{"formula": "GeO2 (germanium oxide)", "case": "film with its surfaces parallel to the (0001) planes, about 10 Å thick, with Se for the outermost O", "xc": "HSE06", "remark": "doubtful: the step to a band edge, which was taken from another method's bands, may not hold here", "EA [eV]": 5.38}